## SiH₂I adsorbed on Si-terminated CoSi₂(111) precovered with 4.0 cyclopentadienyl (Cp) per nm², 1.49 nm² surface supercell
rev-vdW-DF2 results
remark: the layer has a lower arrangement that the search missed
net QTAIM charge on the adsorbate: -0.12 e
work-function difference between the surface with and without the adsorbate: 0.40 eV
harmonic ν_max of the adsorbate: 2131 cm^-1

## monoclinic hafnium dioxide, nearest-neighbor Nb_{Hf}–Vac_{O} pair, charge -3, spin 1, on the O site with 3 Hf at a mean 2.08 Å, about C1 symmetry, nucleus: O with 2 Hf at 1.99 to 2.06 Å and 1 Nb at 2.10 Å, 2.1 Å from the atom with the most spin
HSE06 results
remark: the ground state is unsure
N_p↑ − N_p↓ in the atom's PAW sphere: 0.005 electrons

## subsurface N interstitial in Ti₅Si₃(0001) (Si/Ti termination), 2 N adatoms per cell (4.2 nm⁻²), the most weakly bound one moved to its preferred site between 2.15 and 4.3 Å deep while the rest remain adsorbed
rev-vdW-DF2 results
maximum host-atom displacement induced by all N atoms in the cell: 0.20 angstrom
energy needed to deform the host lattice to accommodate all N atoms in the cell: 0.64 eV

## amorphous Al₂O₃ capped with amorphous HfO₂, O atom (bonded to 3 Al at 1.79 to 1.91 Å; 2.5 Å from the defect's centre; 2.8 Å into the amorphous Al2O3 from the interface) at an O vacancy (charge 0; 3.1 Å into the amorphous Al2O3 from the interface) in a stack
PBEsol ΔSCF on HSE06 geometries results
remark: atoms' shifts narrowly missed their lab check; one small model of the interface
O 1s binding energy shift relative to the average inside the defect-free amorphous Al₂O₃: -0.15 eV
ΔE_init(O 1s) relative to the mean binding energy inside defect-free a-Al₂O₃: -0.02 eV
ΔBE(O 1s), final-state component, w.r.t. avg. BE inside defect-free a-Al₂O₃: -0.13 eV